| Compound | System | Functional | Remark | Result |
|---|---|---|---|---|
| amorphous InGaZnO4 of low density (4.75 g/cm³) | O atom (bonded to 1 In and 2 Zn; 3.47 Å from the defect) at an O vacancy holding two H (charge 0; as two H on metals; the missing O was bonded to 2 In, 1 Ga and 1 Zn; nearest metals In at 2.0 Å, Ga at 2.3 Å, In at 2.5 Å, Zn at 2.5 Å and Zn at 3.4 Å) | LAK on r2SCAN geometries | such values missed their lab check; a learned potential made the glass | nuclear quadrupole coupling constant C_Q of ¹⁷O 5.54 MHz |
| non-crystalline In–Ga–Zn oxide with [In]:[Ga]:[Zn] = 3:1:2 | O atom (bonded to 3 In and 1 Zn; 3.80 Å from the defect) at interstitial H (charge +1; as a hydroxyl; nearest metals In at 2.4 Å, In at 2.6 Å, In at 2.8 Å, In at 2.9 Å and In at 3.4 Å) | r²SCAN | such values missed their lab check; a learned potential made the glass | nuclear quadrupole coupling constant C_Q of ¹⁷O 4.20 MHz; electric field gradient asymmetry parameter 0.34 |